* strontium aluminum oxide (Sr3AlO) (Pm-3m), keeping the Sr3InO lattice: r2SCAN meta-GGA average DOS within approximately ±0.2 eV of the Fermi level 0.881 states/eV per atom
* ZrAl2Ga (I4/mmm): MS1 average DOS within approximately ±0.2 eV of the Fermi level 0.302 states/eV per atom, mean Fermi velocity ⟨v_F⟩ 6.967 10⁵ m/s